{"formula": "CaRbBrI2", "sg": "No. 11", "case": "(010) surface, 4.6 Å thick layer", "xc": "r2SCAN meta-GGA", "surface energy [J/m2]": 0.2}
{"formula": "BiIn7Au4", "sg": "No. 215", "case": "cadmium incorporated on the indium sublattice (site 1 of 3), sublattice concentration 1/14", "xc": "vdW-DF2", "remark": "doubtful: it includes the strain energy of another functional's geometry", "substitution energy [eV]": -0.2}
{"formula": "dimolybdenum carbide", "sg": "No. 58", "case": "neutral oxygen interstitial, supercell of 24 atoms, under molybdenum-rich conditions", "xc": "r2SCAN meta-GGA", "formation energy [eV]": -0.6}
{"formula": "CdPd5P", "sg": "No. 123", "case": "sulfur incorporated on the phosphorus sublattice, sublattice concentration 1/4", "xc": "r²SCAN+SOC", "substitution energy [eV]": 1.0}
{"formula": "Nb2BaNaO6", "sg": "No. 123", "xc": "HSEsol", "density of states within about 0.4 eV of the Fermi level [states/eV per atom]": 0.152, "shear modulus (Hill average) [GPa]": 115.1, "Young's modulus (Hill average) [GPa]": 291.6, "elastic constant C11 [GPa]": 356.0, "elastic constant C12 [GPa]": 168.0, "elastic constant C13 [GPa]": 101.5}
{"formula": "BiSc2SbO8", "sg": "No. 65", "case": "(010) surface, 6.9 Å thick layer", "xc": "HSE06 hybrid DFT", "mean distance to the nearest neighbour [Å]": 2.009, "distance between the film's outermost nuclei [Å]": 6.340, "shortest distance between two atoms [Å]": 1.967}
{"formula": "In2ZnMgSi2N6", "sg": "No. 1", "xc": "DD-r²SCANH", "computed band gap [eV]": 3.6}
{"formula": "bismuth bromide", "sg": "No. 14", "xc": "optB88-vdW", "computed band gap [eV]": 2.7}
{"formula": "Ti3TaIn2C2", "sg": "P3m1", "case": "Zr substituting for Ta, 1 in 4", "xc": "vdW-DF2", "density of states within about 0.4 eV of the Fermi level [states/eV per atom]": 0.407}
{"formula": "Cu4HfMg", "sg": "No. 216", "case": "palladium incorporated on the copper sublattice, sublattice concentration 1/16", "xc": "DFT (PBEsol)", "substitution energy [eV]": -0.7}
{"formula": "Pt4MoW", "sg": "No. 123", "case": "(110) surface, 7.8 Å thick layer", "xc": "HISS+SOC", "work function [eV]": 5.0}
{"formula": "Hg2SSe", "sg": "I-42d", "case": "Bi substituting for Se, 1 in 10", "xc": "r2SCAN meta-GGA", "lattice constant a [Å]": 6.089, "lattice constant c [Å]": 12.12, "mean distance from the doped site to its 4 nearest neighbours [Å]": 2.793, "change in volume per atom [%]": 1.298}
{"formula": "Hf2BiNaO6", "sg": "No. 146", "case": "neutral vacant oxygen site (2-fold site), 40-atom supercell", "xc": "HSE06 hybrid DFT", "mean outward shift of the defect site's first shell of neighbours [Å]": 0.147, "largest shift of a host atom [Å]": 0.542}
{"formula": "Sn2GaIn9", "sg": "No. 123", "xc": "r2SCAN meta-GGA", "density of states within about 0.4 eV of the Fermi level [states/eV per atom]": 0.471}
{"formula": "CuCs5Sb2", "sg": "No. 166", "case": "(11-20) surface, 6.3 Å thick layer", "xc": "HSE06 hybrid DFT", "computed band gap [eV]": 0.6}
{"formula": "AlGa2Sb3", "sg": "No. 186", "case": "(10-10) surface, 3.7 Å thick layer", "xc": "r2SCAN meta-GGA", "ionization potential [eV]": 5.3}